Computed values

AgAlSe₂ (112̄0) (space group R3̄m), 3.7 Å thick film / LDA (remark: doubtful: it includes the strain energy of another functional's geometry) / specific surface energy 0.3 J m-2
HgP₂ (112̄0) (space group P6₃/mmc), 4.9 Å thick film / HSE06 / calculated band-gap energy 1.3 eV